Simulation summary

| Crystal | Symmetry | Case | Functional | Elastic constant C33 [GPa] | Elastic constant C44 [GPa] | Poisson's ratio (Hill average) | Longitudinal speed of sound in a polycrystal [km/s] | Transverse speed of sound in a polycrystal [km/s] | Elastic Debye temperature [K] |
|---|---|---|---|---|---|---|---|---|---|
| ScYSb | P4/nmm | - | r2SCAN meta-GGA | 156.8 | 41.95 | 0.244 | 4.963 | 2.886 | 323.1 |
| NaK2SbO4 | I-4 | - | DFT (PBEsol) | 25.18 | 13.03 | 0.375 | 3.521 | 1.573 | 200.4 |
| WCo2Ni | P4/mmm | - | r2SCAN meta-GGA | 428.7 | 182.6 | 0.287 | 6.083 | 3.325 | 490.5 |
| Zr3ReAl3Si2 | P-62m | - | r2SCAN meta-GGA | 253.3 | 103.6 | 0.239 | 6.330 | 3.709 | 473.7 |
| LaIrPtSi2 | P4/nmm | - | r2SCAN meta-GGA | 243.7 | 95.82 | 0.276 | 5.108 | 2.841 | 360.4 |
| Pd7Ta6 | R-3m | - | DFT (PBEsol) | 397.9 | 50.56 | 0.341 | 4.809 | 2.364 | 313.9 |
| Sr2MgTe3 | P-3m1 | - | HSE06 hybrid DFT | 66.69 | 25.98 | 0.272 | 3.718 | 2.080 | 214.1 |
| Mg4BaGeSi2 | P4/mmm | - | DFT (PBEsol) | 103.5 | 47.46 | 0.183 | 5.769 | 3.594 | 417.5 |
| Ti2VAu | P42/mmc | - | DFT (PBEsol) | 349.8 | 82.81 | 0.272 | 5.610 | 3.142 | 419.9 |
| Co2Cr4CAs | P-3m1 | - | r2SCAN meta-GGA | 414.0 | 88.86 | 0.362 | 6.411 | 2.983 | 450.0 |
| Sn3NiRh2La3 | P-62m | - | DFT (PBEsol) | 159.8 | 53.20 | 0.310 | 4.269 | 2.239 | 266.5 |
| Sn4CdZnSr4O2S12 | P-4 | lattice parameters set to Sr4ZnCdGe4O2S12 values | r2SCAN meta-GGA | 105.4 | 15.75 | 0.350 | 4.622 | 2.219 | 258.7 |